First-principles data

Calculations on Ge/AlPSb (25% Sb) on a (110) AlP0.75Sb0.25 substrate with HSE06 + SOC yield a valence band lineup (Ge measured from AlP0.75Sb0.25) of 1.061 eV, a calculated E_g(Ge) of 0.697 eV and a calculated E_g(AlP0.75Sb0.25) of 1.536 eV. With r²SCAN, we obtain for substitutional Al on the Si site at the β-Si3N4/Si(111) interface (1.95×10¹⁴ per cm²) (remark: includes band bending; an idealized interface; this method failed its lab check) an electron potential energy step due to the dopant, Si3N4 side minus Si side of 0.28 eV. Calculations on the cubic GaAs (110)/orthorhombic KO (110) heterojunction with r2SCAN+rVV10 with HSE06 band edges yield a valence band lineup (GaAs measured from KO) of 0.24 eV and a conduction band lineup (GaAs measured from KO) of -2.69 eV. Calculations on F-43m GaAs(110) on Fd-3m Si(110), fit 3 with r2SCAN+rVV10 with dielectric-dependent hybrid r2SCAN band edges (remark: this method missed its lab check) yield a valence band lineup (GaAs measured from Si) of -0.04 eV and a conduction band lineup (GaAs measured from Si) of 0.20 eV. As measured, the interface of Si with GaAs has a valence band offset of 0.05 eV (Si's edge is the higher, (110) face, amorphous Si on GaAs(110), photoemission) and a conduction band offset of 0.19 eV (in size, (110) face, amorphous Si on GaAs(110), photoemission). With r2SCAN with HSE06 band edges, we obtain for Sr3Ca in contact with Al2O3 (remark: a learned potential made the glass; doubtful) a hole barrier height of 5.172 eV. With HSE06 + SOC, we obtain for InGaP (87.5% In)/InAlAs (12.5% In) on a (001) In0.6875Al0.3125P substrate a conduction band lineup (In0.125Al0.875As measured from In0.875Ga0.125P) of 0.396 eV, a valence band lineup (In0.875Ga0.125P measured from In0.125Al0.875As) of 0.035 eV, a calculated E_g(In0.875Ga0.125P) of 1.464 eV and a calculated E_g(In0.125Al0.875As) of 1.895 eV. With r²SCAN, we obtain for the Si0.8Mg0.2O1.8/GaN heterojunction (remark: a learned potential made the glass) a ρ (insulator) of 2.245 g/cm3 and an ε_inf (insulator) of 2.160. With r²SCAN, we obtain for N in place of Si at the interface of C49-TiSi2(131) on Si(111) (0.65×10¹⁴ per cm²) (remark: another sort of site lies lower; a nearly equal site gives another shift; an idealized interface; this method failed its lab check) an electron barrier change due to interface doping, Φ_Bn(doped) − Φ_Bn(clean) of 0.03 eV. With r2SCAN+rVV10, we obtain for I-42d CuAlSe2(110) on I-42d ZnGeP2(110) a work of separation (WoS) of 1.60 J/m², a distance between the closest film and substrate atoms of 2.20 Å and an interface dipole of -0.10 eV. Calculations on tetragonal Zr3Te (110) on tetragonal Si3Ge (112) [diamond structure (110)] with r2SCAN+rVV10 yield a shortest nearest-neighbor distance across the interface of 2.62 Å and an interface dipole of -1.24 eV. Calculations on RuB2 on Si (100) with r2SCAN with HSE06 band edges (remark: this method failed its lab check) yield an electron barrier height of 0.61 eV and a hole barrier height of 0.51 eV. Calculations on NiSi2 on Si (100), with O segregation with r²SCAN yield an interface energy of -0.29 J/m². Calculations on R-3m PdCoO2(01-12) on I-42d AgAlS2(101) with r2SCAN+rVV10 yield a shortest nearest-neighbor distance across the interface of 1.79 Å and an interface dipole of -0.35 eV. With r2SCAN+rVV10 with HSE06 band edges, we obtain for R-3m RbDyS2(10-14) on R-3 CaPtF6(01-12) (remark: 4f levels left out) a valence band lineup (RbDyS2 measured from CaPtF6) of 2.86 eV and a conduction band lineup (RbDyS2 measured from CaPtF6) of 1.35 eV. With r2SCAN+rVV10, we obtain for cubic GaP (110) on cubic GaN (110) a work of interfacial separation of 1.70 J/m², a shortest nearest-neighbor distance across the interface of 1.77 Å and an interface dipole of 0.40 eV. With r2SCAN+rVV10, we obtain for Pm-3m YZn(110) on I4/mmm NbGa3(112) a work of interfacial separation of 2.71 J/m², a shortest nearest-neighbor distance across the interface of 2.52 Å and an interfacial contact potential of -0.57 eV.